DFT results

According to r²SCAN, La₂PdAg₃Sn₄ intermetallic (P-4m2) has an absorption cross section per unit volume of a small sphere in water from 400 to 700 nm of 19 μm²/μm³ and an absorption cross section per unit volume of a small sphere in water from 700 to 1350 nm of 6.6 μm²/μm³.
At the r²SCAN level, rhodium palladium germanide (RhPd₃Ge₂) (Pmc2₁) shows an absorption cross section per unit volume of a small sphere in water from 400 to 700 nm of 15 μm²/μm³ and an absorption cross section per unit volume of a small sphere in water from 700 to 1350 nm of 4.7 μm²/μm³.
According to r2SCAN+rVV10, I₂S₂Ti (C2/m) has an E_form of -0.88 eV atom⁻¹.
According to r²SCAN, Cs₂Au₂Cd₃ intermetallic (C2/m) has an average volume per atom of 32.5 Å3/atom.
According to r2SCAN+rVV10, AlSb2Se2Cl4 (P-1) has a mean Al Bader volume of 4.5 Å3, a mean Sb Bader volume of 26.3 Å3, a mean Se Bader volume of 31.4 Å3 and a mean Cl Bader volume of 33.6 Å3.
According to r²SCAN, Ca₂Ag₁₅In₂ intermetallic (R-3m) has an E_form of -0.11 eV atom⁻¹.
According to r²SCAN, Sc₅CoAl₄ intermetallic (P4/mmm) has a total magnetic moment per atom of 0.06 μB per atom.
At the r²SCAN level, the 193Ir Mössbauer spectrum of TiIrAu intermetallic (C2/m) shows an Ir isomer shift δ (vs. Ir metal) of 0.84 mm/s.
At the HSE06 level, gallium orthoniobate (Pnc2) shows a calculated VBM–CBM gap of 4.71 eV.
According to r2SCAN with spin–orbit coupling, Fe₃Co intermetallic (Pmma) has a Co orbital moment for magnetization along the a axis of 0.066 μ_B and a cobalt orbital moment m_orb for S ∥ c of 0.064 μ_B.
According to r²SCAN, Ti4NbCo (C2/m) has an EFG tensor eigenvalue Vzz for Nb of 4.40 ×10²¹ V/m², an asymmetry parameter of the electric field gradient at Nb of 0.15, a magnitude of the Nb quadrupole coupling constant of 34.1 MHz, a highest Nb NQR frequency of 5.67 MHz, an EFG tensor eigenvalue Vzz for Co of 1.85 ×10²¹ V/m² and an asymmetry parameter of the electric field gradient at Co of 0.71.
According to r²SCAN, HfCu5Al7 (Imm2) has an E_form of -0.31 eV atom⁻¹.
According to r2SCAN+rVV10, NbNiSeTe (Pmna) has a CIELAB lightness of 71, an a* value of -1, a b* value of 2 and a colour coordinate C* (CIELAB) of 3.
At the r2SCAN with spin–orbit coupling level, dilithium oxide (Fm-3m) shows a SO split-off energy of 0.033 eV, a spin-splitting energy ΔE (VB) of 0.00 meV, a VB spin-splitting coefficient α of 0.00 eV Å, a SOC-induced conduction-band spin splitting of 0.00 meV and a conduction band spin splitting parameter αc of 0.00 eV Å.
At the r2SCAN+rVV10 level, cesium strontium yttrium bromide (CsSr₂YBr₈) (P2/m) shows an E(VB) − E(VB−1) of 0.58 eV.
At the r2SCAN shifted to the HSE06 gap level, CuGaLaO₅Sr (Cm) shows an energy at which direct absorption first reaches 1 per micrometre of 3.70 eV, a calculated excess of the optical onset over the energy gap of 0.68 eV, an energy at which direct absorption first reaches 10 per micrometre of 3.78 eV, a direct contribution to the absorption coefficient at 589 nm of 0.00 per μm and an ideal PCE at 0.5 μm absorber thickness (direct transitions only) of 0.4 %.